[G₀W₀@PBE] KCu₄AsS₄ (space group #4), at the r²SCAN equilibrium geometry: calculated band gap = 2.2 eV
[r2SCAN with HSE06 band edges] Mg₃ZnO₄ (space group #123), Gd_Zn, at the allowed chemical potentials that minimize its formation energy: formation energy with Fermi level in mid gap = 1.57 eV
[r2SCAN] interface between amorphous Sr₀.₈Al₀.₂O₁.₁ and GaN (remark: a learned potential made the glass): insulator density = 4.175 g/cm³, insulator's optical permittivity = 3.142
[r2SCAN] Sr₆(BP₄O₁₆)(PO₄) (space group #120), for T = 300 K: heat capacity weighted anharmonic linewidth percent of frequency = 5.8
[r2SCAN + SOC] Nb3Fe8Zn (space group R3m): magnetic anisotropy constant = 0.38 MJ/m³, magnetic anisotropy energy = 0.047 meV per magnetic atom, magnetic anisotropy field = 0.83 T
[r2SCAN] Rh₅IrZn₆ (space group #65), 193Ir Mössbauer parameters: quadrupole splitting (Ir) = 0.14 mm/s
[r2SCAN + SOC] Fe₁₄ZnSi (space group #123): orbital moments (spins along c, Zn) = -0.002 μB, orbital moments (spins along c, Si) = -0.002 μB, orbital moments (spins along a, Zn) = -0.002 μB, orbital moments (spins along a, Si) = -0.002 μB
[r2SCAN with HSE06 band edges] rhombohedral BaBiO₃ (space group #148), F_O, at the allowed chemical potentials that minimize its formation energy (remark: further charges may be stable): formation energy with Fermi level at valence band top (charge +1) = 0.30 eV